monoclinic Nb-Al compound NbAl8 (C2/m), middle dopant–dopant configuration by vdW-DF3-opt1 -> density of states N(E) averaged over approximately E_F ± 0.4 eV 0.439 states/eV per atom
cubic scandium indium nitride Sc6In2N (Fm-3m) by DFT (PBEsol) -> density of states N(E) averaged over approximately E_F ± 0.2 eV 0.883 states/eV per atom, shear modulus (VRH average) 54.61 GPa, isotropic Young's modulus in the Voigt–Reuss–Hill (VRH) scheme 133.8 GPa, C11 134.5 GPa, C12 54.54 GPa, C44 67.30 GPa
hexagonal lanthanum manganese gallium sulfide La3MnGaS7 (P6_3) by r2SCAN meta-GGA (remark: not the ground state) -> largest on-site spin moment 4.405 μB
Pb6Sn6S8TeSe3 (Cm) by HSE06 hybrid DFT (remark: doubtful: it includes the strain energy of another functional's geometry) -> E_mix (ref. Pb3Sn3S4Se2 and Pb3Sn3S4Te2, both P3m1) 3.311 meV/atom
(10-10) rhombohedral platinum aluminum silicide PtAl4Si surface (R-3m), 6.1 Å slab by optB88-vdW -> WF 4.55 eV
monoclinic P3SbSi2Zn2 (C2) by HSE06 hybrid DFT -> shear modulus (VRH average) 50.20 GPa, isotropic Young's modulus in the Voigt–Reuss–Hill (VRH) scheme 124.6 GPa, isotropic Poisson ratio (VRH) 0.241, aggregate compressional wave velocity V_P 6.080 km s⁻¹, transverse acoustic velocity v_T in polycrystalline form 3.552 km s⁻¹, Debye characteristic temperature from elastic data 425.4 K
hexagonal La-Ag-Al compound LaAg3Al2 (P6/mmm), Pb_Al, on 1 of 12 sublattice sites by HSE12 -> density of states N(E) averaged over approximately E_F ± 0.4 eV 0.426 states/eV per atom
(100) tetragonal yttrium nickel antimonide YNi4Sb2 surface (P4_2/mnm), 3.7 Å slab by r2SCAN meta-GGA -> density of states N(E) averaged over approximately E_F ± 0.2 eV 1.297 states/eV per atom